Hf4CuGa (I422), on the lattice of Ta4CuGa; r2SCAN-L; D(E) averaged from about 0.2 eV below to about 0.2 eV above E_F 1.057 states/eV per atom